- Al2MgSiN4 (Pmn21, no. 31): HISS theoretical Eg (HISS) 6.66 eV, theoretical HISS minimum direct gap minus fundamental gap 0.12 eV
- CsTeOF5 (P1): HISS theoretical Eg (HISS) 6.04 eV, theoretical HISS minimum direct gap minus fundamental gap 0.03 eV
- Be4ZnS5 (Cmc21, no. 36): HISS theoretical Eg (HISS) 5.30 eV, theoretical HISS minimum direct gap minus fundamental gap 0.10 eV
- CdAs2O6 (P63/mcm, no. 193): HISS theoretical Eg (HISS) 5.36 eV, theoretical HISS minimum direct gap minus fundamental gap 0.08 eV
- Ba2CaZrH2O4 (P4/mbm): HISS theoretical Eg (HISS) 4.83 eV, theoretical HISS minimum direct gap minus fundamental gap 0.19 eV
- Mg4Zn3O7 (C2/m): HISS theoretical Eg (HISS) 5.16 eV, theoretical HISS minimum direct gap minus fundamental gap 0.79 eV
- RbPaF6 (Cmme): HISS theoretical Eg (HISS) 7.63 eV, theoretical HISS minimum direct gap minus fundamental gap 0.00 eV
- Al2Cd15Mg2Si6O32 (P-1, no. 2): HISS theoretical Eg (HISS) 4.04 eV, theoretical HISS minimum direct gap minus fundamental gap 0.00 eV
- ZnCu2SiSe3S (Cm, no. 8): HISS theoretical Eg (HISS) 2.27 eV, theoretical HISS minimum direct gap minus fundamental gap 0.00 eV
- tetragonal BaO2: HISS theoretical Eg (HISS) 4.57 eV, theoretical HISS minimum direct gap minus fundamental gap 0.00 eV
- Sr4SiP4 (P-43n, no. 218): HISS theoretical Eg (HISS) 2.29 eV, theoretical HISS minimum direct gap minus fundamental gap 0.00 eV
- Be3B2O3N2 (R3m, no. 160): HISS theoretical Eg (HISS) 8.39 eV, theoretical HISS minimum direct gap minus fundamental gap 0.87 eV
- CaZnOS (P63mc): HISS theoretical Eg (HISS) 4.65 eV, theoretical HISS minimum direct gap minus fundamental gap 0.00 eV; vs observed: band gap = 3.7 eV (hexagonal)
- GaCuSi2P4 (Pc, no. 7): HISS theoretical Eg (HISS) 1.99 eV, theoretical HISS minimum direct gap minus fundamental gap 0.07 eV
- Mg2C3 (Pnnm, no. 58): HISS theoretical Eg (HISS) 2.75 eV, theoretical HISS minimum direct gap minus fundamental gap 1.13 eV
- Zn5SeS4 (I-4m2): HISS theoretical Eg (HISS) 3.56 eV, theoretical HISS minimum direct gap minus fundamental gap 0.00 eV